First-principles data

compound & symmetry & method & remark & formation energy from the elements [eV atom⁻¹] \\
\hline
ordered Sn0.5Ge0.5AlO3 & R3 & LAK & doubtful: it includes the strain energy of another functional's geometry & -2.23 \\
GeBiSbSe4 & R3m & rev-vdW-DF2 & - & -0.29 \\
BaTa2O6 & Pbam & SevenNet-l3i5+D3(BJ) (machine-learned potential) & - & -3.04 \\
Y4Bi3Sb & Pm-3m & AM05 & doubtful: it includes the strain energy of another functional's geometry & -0.96 \\
ordered Mg0.375Hg0.125Zn0.5S & R3m & DFT-r2SCAN & - & -1.11 \\
ordered W0.5Mo0.5Si2 & Cmmm & DFT-PBE & doubtful: it includes the strain energy of another functional's geometry & -0.42 \\
ordered La2Hf1.5Ti0.5O7 & R-3m & DFT-PBE & - & -3.51 \\
TaTiSi2 & Cmmm & DFT-PBE & doubtful: it includes the strain energy of another functional's geometry & -0.35 \\